First-principles data

titanite-type CaGe₂O₅ (C2/c) by RS-DDH -> calculated smallest valence-to-conduction band gap at the same k-point 5.681 eV
orthorhombic MgBa₂P₂ (Cmc2₁) by HSE -> calculated smallest valence-to-conduction band gap at the same k-point 1.853 eV
kesterite CdCu₂GeS₄ by HSE -> calculated smallest valence-to-conduction band gap at the same k-point 1.756 eV, hole conductivity effective mass (directional harmonic mean) 0.435 m_e [measured: CdCu2GeS4 (wurtz-stannite, Pmn21): band gap = 2.0 eV (300 K, average or recommended value)]
trigonal Hg₇MgSSe₇ (P3m1) by HSEsol+SOC (remark: doubtful: the gap is so narrow that the bands may be crossed or inverted) -> calculated smallest valence-to-conduction band gap at the same k-point 0.101 eV
rhombohedral GaAl₂Lu₂N₅ (R3̄m) by GGA-PBEsol -> calculated smallest valence-to-conduction band gap at the same k-point 1.881 eV
orthorhombic InLiSSe (I2₁2₁2₁), +1.5% uniaxial strain along [100] by HSE -> calculated smallest valence-to-conduction band gap at the same k-point 2.895 eV
scheelite-type HfGeO₄, -1.2% biaxial strain in the (001) plane by HSE -> calculated smallest valence-to-conduction band gap at the same k-point 6.516 eV
Cu2ZrCl6 (R-3) by revPBE0 -> calculated smallest valence-to-conduction band gap at the same k-point 3.921 eV
trigonal W₂InLuO₈ (P3̄m1) by DD-r²SCANH (remark: doubtful: the result may owe much to the strain of another method's geometry) -> calculated smallest valence-to-conduction band gap at the same k-point 6.574 eV
RbScS2 (P-3m1) by DFT-LDA -> calculated smallest valence-to-conduction band gap at the same k-point 1.851 eV
monoclinic PdSiS₃ (C2/m), -2.25% uniaxial strain along [010], other dimensions held by TASK -> calculated smallest valence-to-conduction band gap at the same k-point 1.799 eV
LaCuS2 (P3m1) by HSE -> calculated smallest valence-to-conduction band gap at the same k-point 3.053 eV